{"compound": "Na₂Ca₃Br₆Cl₂", "space_group": "R3̄m, No. 166", "method": "r²SCAN+rVV10", "linear pressure coefficient of E_g [meV/GPa]": 133, "calculated band gap volume deformation potential [eV]": -2.47, "calculated logarithmic volume derivative of the minimum direct bandgap [eV]": -2.26, "incompressibility K [GPa]": 18.6}
{"compound": "K2B6H6", "space_group": "Fm-3m", "method": "DFT-r2SCAN", "linear pressure coefficient of E_g [meV/GPa]": -47.8, "calculated band gap volume deformation potential [eV]": 0.86, "calculated logarithmic volume derivative of the minimum direct bandgap [eV]": 0.85, "incompressibility K [GPa]": 18.0}
{"compound": "C₁₄H₁₁N₂O₁₁Tb", "space_group": "P1̄, No. 2", "method": "r²SCAN+rVV10", "remark": "4f levels left out", "linear pressure coefficient of E_g [meV/GPa]": -55.4, "calculated band gap volume deformation potential [eV]": 1.28, "calculated logarithmic volume derivative of the minimum direct bandgap [eV]": 0.86, "incompressibility K [GPa]": 23.1}
{"compound": "Cs3Nb2Cl9", "space_group": "P63/mmc", "method": "r²SCAN+rVV10", "linear pressure coefficient of E_g [meV/GPa]": -32.1, "calculated band gap volume deformation potential [eV]": 0.55, "calculated logarithmic volume derivative of the minimum direct bandgap [eV]": 0.43, "log-log slope of magnetic moment versus volume": 0.08, "incompressibility K [GPa]": 17.0}
{"compound": "InRhO₃ perovskite", "method": "DFT-r2SCAN", "linear pressure coefficient of E_g [meV/GPa]": 21.4, "calculated band gap volume deformation potential [eV]": -4.35, "calculated logarithmic volume derivative of the minimum direct bandgap [eV]": -4.35, "incompressibility K [GPa]": 203}
{"compound": "xieite (FeCr₂O₄)", "method": "r²SCAN+U", "linear pressure coefficient of E_g [meV/GPa]": 1.6, "calculated band gap volume deformation potential [eV]": -0.33, "calculated logarithmic volume derivative of the minimum direct bandgap [eV]": -0.48, "log-log slope of magnetic moment versus volume": 0.12, "incompressibility K [GPa]": 210, "experiment": "FeCr2O4 (phase not stated): bulk modulus = 203.3 GPa (293 K, cubic, from single-crystal elastic constants)"}
{"compound": "Fe(BF₄)₂", "space_group": "C2/m, No. 12", "method": "r²SCAN+U+rVV10", "linear pressure coefficient of E_g [meV/GPa]": -14.6, "calculated band gap volume deformation potential [eV]": 0.22, "calculated logarithmic volume derivative of the minimum direct bandgap [eV]": 0.10, "log-log slope of magnetic moment versus volume": 0.02, "incompressibility K [GPa]": 15.0}
{"compound": "RuSeS", "space_group": "P2₁3, No. 198", "method": "DFT-r2SCAN", "linear pressure coefficient of E_g [meV/GPa]": -4.8, "calculated band gap volume deformation potential [eV]": 0.78, "calculated logarithmic volume derivative of the minimum direct bandgap [eV]": -0.20, "incompressibility K [GPa]": 164}